Computed values

## ZrTiP2Cl2 [Pm, #6], 2D form, N = 3 layers
HSE06 results
remark: doubtful: the run may have ended in a false, metastable or unconverged electronic or spin state
IP: 7.02 eV

## Ge2N2O [Cmc21], (110) surface, 14.8 Å film
HSE06@PBE results
calculated bandgap: 3.42 eV

## tungsten trioxide [Cmcm, #63]
PBEsol results
Hill shear modulus: 70.20 GPa
Hill-averaged Young's modulus: 184.6 GPa
ν (Hill average): 0.315
polycrystalline longitudinal sound velocity: 6.130 km s⁻¹
polycrystalline transverse sound velocity: 3.186 km s⁻¹
elastic-constant Debye temperature TD: 441.3 K
experimental value: WO3 (phase not stated): Debye temperature = 380 K (1 to 55 K, calorimetric, heat capacity)

## Rb3TaO8 [I-42m, #121], N incorporated on the O sublattice (site 1 of 2), 1/16 substitution
LDA results
net spin magnetisation per cell: 1 μB
maximum local spin moment: 0.437 μB

## WS2 [P63/mmc], neutral S vacancy, 24-atom cell, W-rich
LDA results
remark: doubtful: it includes the strain energy of another functional's geometry
E_form: 2.06 eV

## ScGaO3 [R3c]
PBEsol results
calculated bandgap: 3.87 eV

## Al2In2PAs2Sb [Pmm2]
PBE results
Hill shear modulus: 30.66 GPa
Hill-averaged Young's modulus: 77.72 GPa
largest normal-mode wavenumber at the simulation cell's Brillouin-zone center: 349.7 cm⁻¹
In4PAs2Sb–Al4PAs2Sb mixing energy (Pmm2 endmembers as reference): 18.95 meV/atom
ν (Hill average): 0.267
empirical-model Hv: 4.629 GPa

## CuAuSn, film, in (001) orientation,, ~13 Å thick ({001} of the parent tetragonal lattice)
PBEsol results
work function φ: 4.59 eV

## InGa3P3Sb [P1, #1]
r2SCAN results
directional harmonic mean hole mass ⟨1/mh*⟩⁻¹: 0.163 m_0

## ZrSSe [Cm, #8]
rVV10 results
cell volume per atom: 24.6 Å^3/atom

## Mg6P3BrCl2 [R32]
PBE results
remark: doubtful
directional harmonic mean hole mass ⟨1/mh*⟩⁻¹: 0.553 m_0

## CSi3 [R3m], (11-20) surface, 8.5 Å film
PBE results
work function φ: 4.67 eV